Simulation summary

Within PBE+U, As<sub>2</sub>Ni<sub>2</sub>O<sub>8</sub>Sr (space group R-3, no. 148) is found to have a maximum local spin moment of 1.790 Bohr magnetons.
GaAl2 (space group I4/mmm) (at 2.5 GPa) was studied in DFT-PBEsol, where its calculated electronic band gap equals 0.0 eV.
Al<sub>2</sub>Ni (space group P-3m1, no. 164) was studied in DFT-PBEsol, where its DOS within ~0.2 eV of E<sub>F</sub> equals 0.385 states/eV per atom and its Fermi velocity averaged over the Fermi surface equals 6.347 10⁵ m/s.
Within DFT-PBEsol, AgAuHg<sub>2</sub> (space group Pmm2, no. 25) (-0.75% equibiaxial strain in (001)) (remark: doubtful) is found to have a total energy per atom referenced to zero strain of 0.686 meV atom⁻¹.
Within PBE+D3, diamond (C) (biaxially strained by -3% in the (001) plane, cell otherwise fixed) is found to have an electron effective mass m* of 0.40 m_0. As measured, unstrained C (diamond, Fd-3m) has an electron mass of 0.386 m_e (single crystal, conductivity, time-resolved cyclotron resonance).
Ca3FeN3 (space group P63/m) (+1% biaxial strain in the (0001) plane) was studied in revPBE, where its calculated electronic band gap equals 0.0 eV.
rock-salt SeY was studied in DFT-PBEsol (remark: without LO-TO splitting), where its highest-frequency Γ mode without LO–TO splitting equals 213 cm-1.
A sheet of HfSiTe was studied in WC, where its lowest optical phonon frequency at Γ (imaginary shown as negative) equals 59.49 cm-1.
Within GW (G0W0 from PBE), cubic GaP (+2.4% equibiaxial strain in (001)) is found to have a calculated electronic band gap of 1.7 eV. When unstrained GaP (cubic, F-43m) is measured, the band gap is 2.26 eV (300 K).
KLaO<sub>6</sub>Ti<sub>2</sub> (space group Amm2, no. 38) (ε_[001] = +1%, uniaxial) was studied in MACE-MPA-0+D3(BJ) (machine-learned potential), where its V/N equals 12 Å³/atom.
Co<sub>2</sub>GaO<sub>4</sub> (space group I4<sub>1</sub>/amd, no. 141) was studied in DFT-r2SCAN, where its maximum local spin moment equals 2.900 Bohr magnetons.
CoGeW (space group P3<sub>1</sub>12, no. 151) was studied in MACE-MPA-0 (machine-learned potential), where its formation energy per atom equals 0.1 eV per atom.
Within vdW-DF-cx, Nb<sub>3</sub>Ru<sub>2</sub>V<sub>3</sub> (space group R3m, no. 160) is found to have a calculated electronic band gap of 0.0 eV.
AlAuO<sub>6</sub>Zr<sub>2</sub> (space group Pmm2, no. 25) (pressurized to 5 GPa) was studied in DFT-PBEsol, where its V/N equals 13 Å³/atom.
FeS<sub>8</sub>V<sub>4</sub> (space group F-43m, no. 216) was studied in SevenNet-0 (machine-learned potential) (remark: without LO-TO splitting), where its highest-frequency Γ mode without LO–TO splitting equals 365 cm-1.
AlSb (space group R-3m) was studied in DFT-PBEsol, where its DOS within ~0.2 eV of E<sub>F</sub> equals 0.529 states/eV per atom and its Fermi velocity averaged over the Fermi surface equals 13.42 10⁵ m/s.